Calculated properties

low-density a-InGaZnO₄ (ρ = 5.24 g/cm³), In atom (bonded to 6 O; 3.98 Å from the defect) at an O vacancy holding two H (charge 0; as two H on metals; the missing O was bonded to 1 In, 1 Ga and 1 Zn; nearest metals Ga at 1.7 Å, Zn at 1.8 Å, In at 2.7 Å, Zn at 2.8 Å and In at 3.5 Å) | r2SCAN (remark: not checked against measurements; a learned potential made the glass; with the core hole its sign may differ) | initial-state In 1s binding-energy shift (relative to its element's mean in the defect-free film) -0.17 eV | initial-state In 1s binding-energy shift (relative to the same atom without the defect) -0.05 eV
In-Zn-O in the amorphous phase (In:Zn at. ratio 2:1), In atom (bonded to 6 O; to 5 O without the defect; 2.64 Å from the defect) at interstitial H (charge -1; as a hydroxyl; nearest metals In at 2.6 Å, Zn at 2.7 Å, In at 2.7 Å, In at 2.7 Å and Zn at 2.8 Å) | r2SCAN (remark: not checked against measurements; a learned potential made the glass; it may ionize in a larger cell; metals trap two of the electrons, and in HSE06 such forms are almost never as stable as charge +1; without the cell's charged background, about 0.2 eV higher per unit of positive charge; with the core hole its sign may differ) | initial-state In 1s binding-energy shift (relative to its element's mean in the defect-free film) -0.66 eV | initial-state In 1s binding-energy shift (relative to the same atom without the defect) -0.29 eV
amorphous InGaZnO_x (In/Ga/Zn molar ratio 4/2/3), In atom (bonded to 6 O; 3.80 Å from the defect) at interstitial H (charge -1; as H on metal; nearest metals Zn at 1.7 Å, Zn at 1.8 Å, In at 2.4 Å, In at 3.2 Å and Ga at 3.2 Å) | r2SCAN (remark: not checked against measurements; a learned potential made the glass; usually not the lowest form at this charge; includes a lasting rearrangement of the glass; without the cell's charged background, about 0.2 eV higher per unit of positive charge; with the core hole its sign may differ) | initial-state In 1s binding-energy shift (relative to its element's mean in the defect-free film) -0.33 eV | initial-state In 1s binding-energy shift (relative to the same atom without the defect) -0.12 eV
In-Zn-O in the amorphous phase (In:Zn at. ratio 5:1), In atom (bonded to 5 O; 3.59 Å from the defect) at an O vacancy (charge 0; the missing O was bonded to 1 In and 2 Zn; nearest metals In at 1.7 Å, Zn at 1.7 Å, Zn at 2.6 Å, In at 3.5 Å and In at 3.6 Å) | r2SCAN (remark: not checked against measurements; a learned potential made the glass; with the core hole its sign may differ) | initial-state In 1s binding-energy shift (relative to its element's mean in the defect-free film) 0.19 eV | initial-state In 1s binding-energy shift (relative to the same atom without the defect) 0.15 eV
amorphous InGaZnO_x (In/Ga/Zn molar ratio 5/1/3), In atom (bonded to 5 O; to 6 O without the defect; 2.49 Å from the defect) at an O vacancy (charge 0; the missing O was bonded to 2 In, 1 Ga and 1 Zn; nearest metals Ga at 1.7 Å, Zn at 1.7 Å, In at 2.5 Å, In at 3.0 Å and Ga at 3.5 Å) | r2SCAN (remark: not checked against measurements; a learned potential made the glass; with the core hole its sign may differ) | initial-state In 1s binding-energy shift (relative to its element's mean in the defect-free film) 0.11 eV | initial-state In 1s binding-energy shift (relative to the same atom without the defect) -0.04 eV
In-Ga-O in the amorphous phase (In:Ga at. ratio 1:1), In atom (bonded to 5 O; 2.60 Å from the defect) at interstitial H (charge -1; as a hydroxyl; nearest metals Ga at 2.6 Å, In at 2.6 Å, In at 2.6 Å, In at 2.7 Å and In at 3.2 Å) | r2SCAN (remark: not checked against measurements; a learned potential made the glass; it may ionize in a larger cell; metals trap two of the electrons, and in HSE06 such forms are almost never as stable as charge +1; without the cell's charged background, about 0.2 eV higher per unit of positive charge; with the core hole its sign may differ) | initial-state In 1s binding-energy shift (relative to its element's mean in the defect-free film) 0.08 eV | initial-state In 1s binding-energy shift (relative to the same atom without the defect) -0.17 eV
amorphous InGaZnO_x (In/Ga/Zn molar ratio 10/1/1), In atom (bonded to 5 O; 3.61 Å from the defect) at an O vacancy holding one H (charge +1; as H on metal; the missing O was bonded to 3 In; nearest metals In at 1.8 Å, In at 2.2 Å, In at 2.3 Å, In at 3.2 Å and In at 3.6 Å) | r2SCAN (remark: not checked against measurements; a learned potential made the glass; without the cell's charged background, about 0.2 eV higher per unit of positive charge; with the core hole its sign may differ) | initial-state In 1s binding-energy shift (relative to its element's mean in the defect-free film) 0.25 eV | initial-state In 1s binding-energy shift (relative to the same atom without the defect) 0.17 eV
amorphous InGaZnO_x (In/Ga/Zn molar ratio 2/1/1), In atom (neighbours O at 2.06, 2.09, 2.10, 2.22 and 2.35 Å; nearest metal Ga at 3.12 Å), quenched structure 4, no defects | r2SCAN (remark: not checked against measurements; a learned potential made the glass) | initial-state In 1s binding-energy shift (relative to its element's mean in the defect-free film) 0.10 eV
amorphous In₂O₃, In atom (bonded to 6 O; 3.58 Å from the defect) at an O vacancy (charge +2; the missing O was bonded to 4 In; nearest metals In at 2.2 Å, In at 2.5 Å, In at 2.9 Å, In at 3.0 Å and In at 3.6 Å) | r2SCAN (remark: not checked against measurements; a learned potential made the glass; without the cell's charged background, about 0.2 eV higher per unit of positive charge; with the core hole its sign may differ) | initial-state In 1s binding-energy shift (relative to its element's mean in the defect-free film) 0.03 eV | initial-state In 1s binding-energy shift (relative to the same atom without the defect) 0.02 eV
amorphous InGaZnO_x (In/Ga/Zn molar ratio 1/3/6), In atom (bonded to 5 O; to 6 O without the defect; 2.59 Å from the defect) at an O vacancy (charge 0; the missing O was bonded to 2 In, 1 Ga and 1 Zn; nearest metals Zn at 1.8 Å, In at 1.8 Å, Ga at 2.3 Å, In at 2.6 Å and Zn at 3.3 Å) | r2SCAN (remark: not checked against measurements; a learned potential made the glass; it may ionize in a larger cell; with the core hole its sign may differ) | initial-state In 1s binding-energy shift (relative to its element's mean in the defect-free film) -0.08 eV | initial-state In 1s binding-energy shift (relative to the same atom without the defect) 0.24 eV
In-Ga-O in the amorphous phase (In:Ga at. ratio 3:1), In atom (bonded to 5 O; to 6 O without the defect; 2.65 Å from the defect) at interstitial H (charge -1; as a hydroxyl; nearest metals In at 2.7 Å, In at 2.7 Å, In at 2.7 Å, Ga at 2.8 Å and In at 3.2 Å) | r2SCAN (remark: not checked against measurements; a learned potential made the glass; metals trap two of the electrons, and in HSE06 such forms are almost never as stable as charge +1; includes a lasting rearrangement of the glass; without the cell's charged background, about 0.2 eV higher per unit of positive charge; with the core hole its sign may differ) | initial-state In 1s binding-energy shift (relative to its element's mean in the defect-free film) 0.29 eV | initial-state In 1s binding-energy shift (relative to the same atom without the defect) 0.26 eV
amorphous In-Ga-Zn oxide (In:Ga:Zn = 2:1:2), In atom (bonded to 5 O; 2.99 Å from the defect) at interstitial H (charge -1; as H on metal; nearest metals Ga at 1.7 Å, In at 1.9 Å, In at 3.0 Å, Ga at 3.0 Å and In at 3.2 Å) | r2SCAN (remark: not checked against measurements; a learned potential made the glass; usually not the lowest form at this charge; without the cell's charged background, about 0.2 eV higher per unit of positive charge; with the core hole its sign may differ) | initial-state In 1s binding-energy shift (relative to its element's mean in the defect-free film) 0.11 eV | initial-state In 1s binding-energy shift (relative to the same atom without the defect) 0.07 eV
In-Zn-O in the amorphous phase (In:Zn at. ratio 1:2), In atom (bonded to 4 O; to 5 O without the defect; 2.41 Å from the defect) at an O vacancy (charge +2; the missing O was bonded to 3 In and 2 Zn; nearest metals Zn at 2.2 Å, In at 2.4 Å, In at 2.4 Å, Zn at 2.4 Å and In at 2.6 Å) | r2SCAN (remark: not checked against measurements; a learned potential made the glass; without the cell's charged background, about 0.2 eV higher per unit of positive charge; with the core hole its sign may differ) | initial-state In 1s binding-energy shift (relative to its element's mean in the defect-free film) 0.34 eV | initial-state In 1s binding-energy shift (relative to the same atom without the defect) 0.35 eV
amorphous In-Ga-Zn oxide (In:Ga:Zn = 4:1:1), In atom (bonded to 5 O; 3.96 Å from the defect) at interstitial H (charge -1; as H on metal; nearest metals In at 1.7 Å, In at 2.1 Å, In at 3.1 Å, Ga at 3.2 Å and Ga at 3.4 Å) | r2SCAN (remark: not checked against measurements; a learned potential made the glass; usually not the lowest form at this charge; without the cell's charged background, about 0.2 eV higher per unit of positive charge; with the core hole its sign may differ) | initial-state In 1s binding-energy shift (relative to its element's mean in the defect-free film) 0.22 eV | initial-state In 1s binding-energy shift (relative to the same atom without the defect) -0.11 eV
amorphous InGaZnO_x (In/Ga/Zn molar ratio 3/1/1), In atom (with a share of the trapped electrons; neighbours O at 2.08, 2.11 and 2.14 Å; nearest metal In at 2.76 Å; 1.56 Å from the defect) at an O vacancy holding one H (charge -1; as H on metal; the missing O was bonded to 2 In and 1 Zn; nearest metals In at 1.6 Å, In at 2.1 Å, In at 2.2 Å, Zn at 2.6 Å and Zn at 3.1 Å) | r2SCAN (remark: not checked against measurements; a learned potential made the glass; it may ionize in a larger cell; metals trap two of the electrons, and in HSE06 such forms are almost never as stable as charge +1; without the cell's charged background, about 0.2 eV higher per unit of positive charge; with the core hole its sign may differ) | initial-state In 1s binding-energy shift (relative to its element's mean in the defect-free film) 0.09 eV | initial-state In 1s binding-energy shift (relative to the same atom without the defect) 0.13 eV
amorphous In-Ga-Zn oxide (In:Ga:Zn = 5:1:6), In atom (bonded to 6 O; 2.51 Å from the defect) at interstitial H (charge +1; as a hydroxyl; nearest metals Zn at 2.4 Å, Zn at 2.5 Å, In at 2.5 Å, Zn at 2.5 Å and Ga at 2.6 Å) | r2SCAN (remark: not checked against measurements; a learned potential made the glass; without the cell's charged background, about 0.2 eV higher per unit of positive charge; with the core hole its sign may differ) | initial-state In 1s binding-energy shift (relative to its element's mean in the defect-free film) 0.27 eV | initial-state In 1s binding-energy shift (relative to the same atom without the defect) 0.20 eV
amorphous InGaZnO_x (In/Ga/Zn molar ratio 2/3/1), In atom (bonded to 5 O; 3.90 Å from the defect) at an O vacancy holding two H (charge 0; as two H on metals; the missing O was bonded to 1 In and 2 Ga; nearest metals Ga at 1.8 Å, In at 2.1 Å, Ga at 2.5 Å, Zn at 3.3 Å and Ga at 3.4 Å) | r2SCAN (remark: not checked against measurements; a learned potential made the glass; with the core hole its sign may differ) | initial-state In 1s binding-energy shift (relative to its element's mean in the defect-free film) 0.16 eV | initial-state In 1s binding-energy shift (relative to the same atom without the defect) -0.04 eV
In-Ga-O in the amorphous phase (In:Ga at. ratio 2:1), In atom (neighbours O at 2.05, 2.08, 2.15, 2.17 and 2.25 Å; nearest metal Ga at 3.01 Å; 2.56 Å from the defect) at interstitial H (charge +1; as a hydroxyl; nearest metals In at 2.5 Å, In at 2.6 Å, Ga at 2.6 Å, In at 2.6 Å and In at 2.7 Å) | r2SCAN (remark: not checked against measurements; a learned potential made the glass; without the cell's charged background, about 0.2 eV higher per unit of positive charge; with the core hole its sign may differ) | initial-state In 1s binding-energy shift (relative to its element's mean in the defect-free film) 0.34 eV | initial-state In 1s binding-energy shift (relative to the same atom without the defect) 0.40 eV
amorphous InGaZnO_x (In/Ga/Zn molar ratio 3/2/1), In atom (bonded to 5 O; 3.96 Å from the defect) at an O vacancy (charge 0; the missing O was bonded to 3 In and 1 Ga; nearest metals Ga at 1.4 Å, In at 1.8 Å, In at 2.3 Å, In at 2.9 Å and Ga at 3.7 Å) | r2SCAN (remark: not checked against measurements; a learned potential made the glass; the structure isn't a minimum in HSE06; with the core hole its sign may differ) | initial-state In 1s binding-energy shift (relative to its element's mean in the defect-free film) -0.05 eV | initial-state In 1s binding-energy shift (relative to the same atom without the defect) -0.16 eV
In-Zn-O in the amorphous phase (In:Zn at. ratio 1:3), In atom (neighbours O at 2.13, 2.14, 2.16, 2.21, 2.22 and 2.38 Å; nearest metal Zn at 3.02 Å), quenched structure 2, no defects | r2SCAN (remark: not checked against measurements; a learned potential made the glass) | initial-state In 1s binding-energy shift (relative to its element's mean in the defect-free film) -0.22 eV